Calculated properties

| Compound | Functional | Remark | Reaction energy with each species adsorbed separately [eV] |
|---|---|---|---|
| surface reaction CCCCHO(ads) + O(ads) → CCCCO(ads) + OH(ads) on Mo(110) | rev-vdW-DF2 | not checked against measurements | 1.46 |
| CH₃C(CH₂)(CH₃)NH₂* → CH₃C(CH)(CH₃)NH₂* + H* on Ru(0001) | rev-vdW-DF2 | not checked against measurements | -0.33 |